Computed values

1. BBB adsorbed on Ir(111): rev-vdW-DF2 shortest B-Ir distance (adsorbate B, surface Ir) 2.00 angstrom, r(B–B) within the adsorbate 1.69 angstrom